DFT results

| formula | system | functional | remark | result |
|---|---|---|---|---|
| bare Cu(111) | reaction [C4H9S]* + Si(OH)(OtBu)3 → OH* + [C4H9S]Si(OtBu)3 (Si(OH)(OtBu)3 = tris(tert-butoxy)(hydroxy)silane) at a full inhibitor layer of butanethiol (bound by BuSH → C4H9S* + ½ H2; 6.1 per nm²), 1.48 nm² cell, gas at 10 Pa | transition-state theory on r2SCAN+rVV10 | not checked against measurements; a surface atom is drawn up, over an unknown barrier; an inhibitor lifts off the surface, over an unknown barrier; from a constrained structure, not a true saddle; with estimated vibrations | log₁₀ of the Arrhenius prefactor for the surface reaction starting from the adsorbed state, in s⁻¹, at 250 °C 14.1; decadic logarithm of the rate coefficient in s⁻¹ for reaction out of the adsorbed state at 250 °C -34.5 |
| bare Ru(10-10) slab | reaction [C6H5N]H* + MoO2Cl2 → [C6H5N]MoOCl2(OH)* at a full inhibitor layer of aniline (bound by aniline → C6H6N* + ½ H2; 3.3 per nm²), cell footprint 0.92 nm², gas pressure set to 10 Pa | transition-state theory on r2SCAN+rVV10 | not checked against measurements; an unconfirmed saddle; its electronic state is in doubt; r2SCAN+rVV10's magnetism here may be an artefact; with estimated vibrations | log₁₀ of the Arrhenius prefactor for the surface reaction starting from the adsorbed state, in s⁻¹, at 400 °C 13.2; decadic logarithm of the rate coefficient in s⁻¹ for reaction out of the adsorbed state at 400 °C 5.8 |